First-principles data

Compound, Space group, Case, Method, Remark, Binding energy (positive if they attract) (F_O(-1) + v_Hf(-4) → F_O–v_Hf(-5)) [eV]
HfO2, Pca2_1, pair made of F replacing O and a Hf vacancy (F_O–V_Hf), HSE06 hybrid DFT, F_O–v_Hf(-5) may not be converged; F_O–v_Hf can rearrange into a lower defect; v_Hf(-4) may not be converged; v_Hf can rearrange into a lower defect, 0.61